Simulation summary

OH-terminated α-cristobalite SiO$_{2}$(101) with 4.9 single Si-OH groups per nm², band of the torsion of OH bonded to Si (mixed with the bend of SeH bonded to Hf; one mode per cell) at the reacting site after the step O-HfCl3* + H2Se → O-HfCl2(SeH)* + HCl (earlier: HfCl4 binds at O-H and loses Cl as HCl), in-plane cell area of 1.6 nm²; HSE06-D3(BJ) (remark: such values missed their lab check in r2SCAN+rVV10; the product may have lower forms; less sure, as it couples to atoms that were held); harmonic frequency: 584 1/cm